We ran optB88-vdW//r2SCAN+rVV10 on tricarbonyl(trimethylenemethane)ruthenium adsorbed on a full inhibitor layer of acetic acid (bound by AcOH + NH2* → C2H3O2* + NH3; 4.3 per nm²), less one molecule per cell, on amorphous Si3N4 with 4.3 NH2 and 4.3 NH per nm² (1.16 nm² cell) (remark: not checked against measurements; one patch of a glass that a learned potential made; the slab has a lower form) and found that its molecular E_ads, negative for exothermic adsorption is -0.84 eV. We ran ωB97X-D3(BJ) on the gas-phase abstraction Al(CH3CH(CH3)O)(CH3)2 + OH → Al(CH3CH(CH2)O)(CH3)2 + H2O and found that its Δ‡S at 298 K and 1 bar (doublet PES, referenced to separated reactants) is -176.4 J/(mol K) and its ZPE contribution to ΔH‡ relative to the separated reactants on the doublet surface is -3.8 kJ/mol. We ran transition-state theory on optB88-vdW//r2SCAN+rVV10 on the reaction Mo(NMe2)4 → C8H23MoN4* + H* (by C-H scission; Mo(NMe2)4 = tetrakis(dimethylamido)molybdenum) at a full inhibitor layer of acetylacetone (enol) (bound by Hacac → C5H7O2* + ½ H2; 3.3 per nm²) on bare Mo(110) surface (supercell area 1.54 nm², p_gas = 10 Pa) (remark: not checked against measurements; a product has no bond to the surface, and might desorb; an unconfirmed saddle; with estimated vibrations) and found that its lg(k_rev/s⁻¹), T = 250 °C is -0.2. We ran PBE0-D3(BJ) on the gas-phase reaction Sn(SiMe3)Cl3 → SnCl3 + SiMe3 and found that its Sn-Si bond distance to the departing ligand in the reactant complex is 2.589 Å, its sum of Wiberg-Mayer bond orders to the leaving ligand is 0.80, its relaxed force constant of the cleaved bond, before cleavage is 122 N/m, its q_Bader(LG), reactant (LG = leaving group) is 0.39 e and its non-ZPE-corrected dissociation energy to fragments in their unrelaxed geometries is 304 kJ/mol. When Ga–P bond cleavage in GaCl2(H2O)-PH2 (a cluster model of GaP) by OH⁻ in aqueous solution (3 further explicit waters, etchant at 1 mol/L, an alternative to the lowest path found, hydrolysis) is calculated with ωB97M-V/C-PCM//B3LYP-D4 (remark: this method missed its lab check; the metal has fewer neighbors than in many solids, so may react far more easily than its film; the metal may hold too few waters; ωB97M-V's barriers on metals are below measured ones), the largest free energy barrier at 25 °C measured from the reactants or any preceding minimum is 115.9 kJ/mol. We ran optB88-vdW//r2SCAN+rVV10 on the reaction Hacac → acac* + H* (by O-H scission; Hacac = acetylacetone (enol)) on OH-covered Cu2O(100) (5.6 bridging OH per nm²), a model for native Cu oxide (A = 1.43 nm² per cell) (remark: not checked against measurements) and found that its energy of the adsorbed products relative to the separated reactants, with surface annealing is -0.91 eV. We ran HSE on La2Rh7 intermetallic [R-3m] (r2SCAN-optimized geometry) and found that its Sharvin conductance per unit area through the (0001) plane is 0.382 ×10¹⁵ S/m², its Sharvin conductance per unit area through the (10-10) plane is 0.631 ×10¹⁵ S/m², its Sharvin conductance per unit area through the (11-20) plane is 0.650 ×10¹⁵ S/m² and its Sharvin conductance per unit area through the (10-11) plane is 0.628 ×10¹⁵ S/m². We ran r²SCAN on Sr2GeN2 [Cmce] (r2SCAN structure, axes a < b < c) (remark: its Fermi surface is small, so slight doping could change this greatly) and found that its Sharvin conductance per unit area through the (001) plane is 0.0192 ×10¹⁵ S/m², its Sharvin conductance per unit area through the (100) plane is 0.0350 ×10¹⁵ S/m², its Sharvin conductance per unit area through the (010) plane is 0.00874 ×10¹⁵ S/m², its Sharvin conductance per unit area through the (110) plane is 0.0319 ×10¹⁵ S/m², its Sharvin conductance per unit area through the (101) plane is 0.0331 ×10¹⁵ S/m² and its Sharvin conductance per unit area through the (011) plane is 0.0153 ×10¹⁵ S/m². When gaseous RhBr3 (name: rhodium tribromide) is calculated with binary-encounter-Bethe (BEB) theory on Hartree-Fock orbitals with an ωB97M-V threshold (remark: not checked against measurements; Hartree-Fock's electronic state may differ from DFT's; a ground state's spin is unsure), the total electron-impact ionization cross section at 10 eV is 0.177 Å², the total electron-impact ionization cross section at 12 eV is 1.28 Å², the total electron-impact ionization cross section at 15 eV is 3.87 Å², the total electron-impact ionization cross section at 20 eV is 8.01 Å², the total electron-impact ionization cross section at 30 eV is 12.9 Å² and the total electron-impact ionization cross section at 50 eV is 16.5 Å². When monoclinic (P21/c) ZrO2 with Co on 6.25% of the cation sites and compensating vacancies on 3.12% of the O sites (stress-free, one quasi-random Zr30Co2O62 cell) is calculated with LDA (remark: not checked against measurements), the min(a_pc, b_pc, c_pc) is 5.096 Å, the intermediate pseudo-cubic cell parameter is 5.150 Å and the pseudocubic long-axis length is 5.248 Å. When the gas-phase dissociative ionization e⁻ + BMe2(O2CH) → BMe(O2CH)⁺ + CH3 + 2 e⁻ is calculated with ωB97M-V//ωB97X-D3(BJ) (remark: not checked against measurements), the thermochemical threshold at 0 K is 10.52 eV. When the gas-phase ion-pair formation e⁻ + AlMe2Ph → AlMePh⁺ + CH3⁻ + e⁻ is calculated with PBE0-D3(BJ)//ωB97X-D3(BJ) (remark: not checked against measurements), the thermochemical threshold at 0 K is 9.61 eV. We ran scalar-relativistic PBE0 on the isolated neutral P–Sn diatomic system (lowest state identified, atoms colliding head-on, vs. initial relative kinetic energy) (remark: not checked against measurements) and found that its minimum interatomic separation R_min in a collision at 1000 eV is 0.560 Å and its minimum interatomic separation R_min in a collision at 3000 eV is 0.3791 Å. We ran RPBE//rev-vdW-DF2 on the CNH adsorbate on the Al/Co-terminated CoAl(110) facet (remark: the same calculation in rev-vdW-DF2 missed its lab check) and found that its formation energy referenced to gas-phase CH4, NH3 and H2 is 2.01 eV. When one H2 molecule in amorphous ZrO2 (at one cell's bottleneck, in a ring of 4 Zr and 4 O atoms, centred 0.8 Å from the nearest atom of the undisturbed glass, closest contact H to O 1.92 Å) is calculated with r2SCAN on r2SCAN+rVV10 geometries (remark: not checked against measurements; a learned potential made the glass; bonds of the glass change; for the intact gas, which may also react with the glass), the E_TS − E_gas for permeation (TS: highest point of the easiest path through the glass, gas: free-gas reference state) is 2.15 eV and the migration energy E_m (deepest site to the peak of the lowest-barrier path across the glass) is 1.96 eV. We ran r2SCAN on r2SCAN+rVV10 geometries on a C atom (in C6H15HfN2; bonded to H, N, C and Hf) of the adsorbed product of the step O-Hf(NEtMe)3* → O-Hf(NEtMe)(NMeCHMe)* + HNEtMe (earlier: Hf(NEtMe)4 binds at O-H and loses NEtMe as HNEtMe) on SiO2(101) (α-cristobalite, single SiOH: 4.9 nm⁻²) (coverage = 0.61/nm2) (remark: the product may have lower forms) and found that its initial-state Bader charge of C (no core hole) is 0.01 e, its net Bader charge of the core-ionized carbon atom, core-hole charge included is -0.82 e and its screening electrons gained by the adsorbate with the core hole (Bader count, which overstates charge transfer) is 0.14. We ran PBEsol on r2SCAN+rVV10 geometries on gadolinium substituted on the hafnium site at the 180° domain wall on (010) in ferroelectric Pca2_1 HfO2 (locally Pbca wall with tetragonal-mode reversal but no polar-layer shift, one q = -1 defect per 53 Å² of wall, located at (0, 0, 0) in the non-polar parent cell) (remark: not checked against measurements; uncorrected for its images' field, which can attract the wall) and found that its defect binding energy at the domain wall, where positive values favour binding is 0.048 eV and its absolute domain-to-domain energy difference of the defect is 0.001 eV. We ran ωB97M-V/SMD//B3LYP-D4 on the aqueous cleavage of the Si-N bond of Si(OH)3-NH2 (a cluster model of silicon nitride) by acetic acid (3 further explicit waters, etchant at 1 mol/L, associative path) (remark: this method missed its lab check) and found that its G(reactant complex) − G(separated reactants) at 25 °C is 9.1 kJ/mol, its Gibbs energy of activation Δ‡G for TS1 measured from the isolated reactants (formation of the Si-O bond, 25 °C) is 17.6 kJ/mol, its Gibbs free energy of the intermediate (adduct) relative to the separated reactants at 25 °C is -14.9 kJ/mol, its G(TS2) − G(separated reactants) for the Si–N bond-breaking step at 25 °C is 10.1 kJ/mol and its G(product complex) − G(separated reactants) at 25 °C is -14.3 kJ/mol. We ran PBEsol ΔSCF on r2SCAN+rVV10 geometries on a Hf atom (in Cl3Hf; bonded to 3 Cl, and to 3 S of the surface) of the adsorbed product of the step S-H* + HfCl4 → S-HfCl3* + HCl on zinc-blende ZnS(110), with one H2S for each top Zn, a third of them split into SH and H (coverage = 0.82/nm2) (remark: its lab check passed, but had no case like this; the surface is metastable, as it has a lower form; its calibration, in a metal, may not carry over; the product may have lower forms; less sure, as electrons probably drifted into a level that the hole pulls down; less sure for a transition metal in a compound) and found that its Hf 4f7/2 core-level binding energy (CLBE, from the surface's pre-adsorption vacuum level, aligned to one measured peak) is 21.48 eV. We ran PBE0-D3(BJ)//ωB97X-D3(BJ) on the gas-phase dissociative ionization e⁻ + Ge(OEt)3 → Ge(OEt)2⁺ (rearranged) + OEt + 2 e⁻ (remark: not checked against measurements; a structure keeps a stray imaginary mode) and found that its thermochemical threshold at 0 K is 9.84 eV. We ran LAK on r2SCAN geometries on 4H-SiC (space group P6₃mc) in which As replaces 6.25% of the Si atoms (3.0×10²¹ cm⁻³) (neutral dopant in a periodic supercell, quasi-cubic site with 4 C neighbors, undoped r2SCAN lattice parameters, 3m site symmetry, without SOC) (remark: not checked against measurements; another form is close in energy, and other methods may prefer it) and found that its impurity scattering potential for electrons (rms matrix element times cell volume) at q = 1.18 Å⁻¹ and 0.00 eV from the conduction band edge is 18 eV Å³. We ran DLPNO-CCSD(T)/CBS//B3LYP-D4 plus ωB97M-V/SMD solvation on Si–Si bond scission by OH⁻ in water for the silicon model cluster SiH(OH)2–SiH3 (extra explicit waters: 3, etchant: 1 M, mechanism: associative) (remark: this method missed its lab check) and found that its largest free energy barrier at 25 °C measured from the reactants or any preceding minimum is 43.2 kJ/mol and its log₁₀(k_TST/s⁻¹) per bond (25 °C, [etchant] = 1 M) is 5.2. We ran r2SCAN-D4//ωB97X-D3(BJ) on the gas-phase dissociative ionization e⁻ + Mo(NtBu)2H → Mo(NtBu)2 + H⁺ + 2 e⁻ (remark: not checked against measurements; a ground state's spin is unsure) and found that its thermochemical threshold at 0 K is 16.69 eV. When interstitial carbon within the layer of free-standing single-layer 2H-WSe2 is calculated with dielectric-dependent range-separated hybrid r2SCAN (remark: the same atoms are lower as another defect; such values missed their lab check), the (0/1+) level relative to the valence band maximum is 0.22 eV, the (0/1+) level's depth below the conduction band minimum is 2.36 eV and the CTL (+1/0) w.r.t. vacuum is -5.55 eV. When tetragonal (P42/nmc) HfO2 with Ti on 6.25% of the cation sites (clamped to the polar phase's (111) plane at -2% biaxial strain, in its own lowest orientation, one quasi-random Hf30Ti2O64 cell) is calculated with r2SCAN+rVV10 (remark: the tetragonal cell is distorted, and is tetragonal only on average), the mean Bader charge on Ti atoms is 2.34 e, the mean Bader charge on Hf atoms is 2.73 e and the mean Bader charge on O atoms is -1.35 e. When an O atom (bonded to 4 In at 2.10 to 2.18 Å) in a-In–Ga–Zn–O with cation ratio In:Ga:Zn = 2:2:1 (no defects, quench #5) is calculated with r2SCAN with semicore states (remark: such values missed their lab check; a learned potential made the glass), the ¹⁷O quadrupolar coupling constant C_Q is 3.45 MHz. When Zr in place of Ti at the head-to-tail 90° domain wall on (101) in tetragonal PbTiO3 (charge 0, defect at (0.5, 0.5, 0.5) of the non-polar parent's cell, one defect per 89 Å² of wall) is calculated with r2SCAN+rVV10, the shortest Zr bond length at the most stable site at the domain wall is 2.00 Å, the net Bader charge of Zr at its preferred position at the wall is 2.64 e, the minimum bond length at Zr in the domain where the defect is lowest in energy is 1.95 Å and the QTAIM (Bader) net charge of Zr in its favored domain is 2.62 e. We ran HISS on carbon in an interstitial position (C_{i}) in m-HfO2 (net magnetization 0 μB (q = +2), 1 μB (q = +1)) (remark: the host also self-traps holes; such barriers missed their lab check, and real ones can be far lower) and found that its classical thermal barrier for hole capture from the 1D configuration-coordinate model, starting charge state +1 is 0.78 eV and its Marcus activation energy for hole capture by the defect in charge state +1 is 0.96 eV. We ran r2SCAN with HSE06 band edges on nickel in an interstitial position (Ni_{i}) in sapphire (Al2O3) (remark: a lower state may be missing; less sure for a partly filled d or f shell; the host's gap may be too narrow) and found that its (1+/2+) level relative to the valence band maximum is 4.65 eV, its (1+/2+) level's depth below the conduction band minimum is 3.46 eV, its (0/1+) level relative to the valence band maximum is 5.81 eV, its (0/1+) level's depth below the conduction band minimum is 2.30 eV, its (2-/0) level relative to the valence band maximum is 7.45 eV and its (2-/0) level's depth below the conduction band minimum is 0.66 eV. We ran binary-encounter-Bethe (BEB) theory on Hartree-Fock orbitals with an ωB97M-V threshold on gaseous Al(iPr)3 (name: triisopropylaluminium) (remark: not checked against measurements) and found that its total electron-impact ionization cross section at 70 eV is 28.1 Å², its total electron-impact ionization cross section at 100 eV is 27.1 Å², its total electron-impact ionization cross section at 200 eV is 21.2 Å², its total electron-impact ionization cross section at 500 eV is 12.2 Å² and its total electron-impact ionization cross section at 1000 eV is 7.36 Å². When the Rh-Rh contact between fcc (111) faces with interfacial S at 3.6 at/nm² (stacking from bottom to top, close-packed rows parallel, leads aligned) is calculated with RPBE (remark: the same calculation in r2SCAN missed its lab check; an idealized interface; the parted faces rebuild), the work of separation at the weakest cut is 2.49 J/m2. When GaAs:Ge (F-43m, N_Ge = 6.9×10²⁰ cm⁻³, 3.12% of As sites) (neutral dopants arranged periodically, cell fixed to the undoped r2SCAN cell) is calculated with r²SCAN (remark: not checked against measurements), the change in the Fermi level's distance below the VBM on including SOC (rigid bands of the undoped host holding as many holes) is 0.097 eV.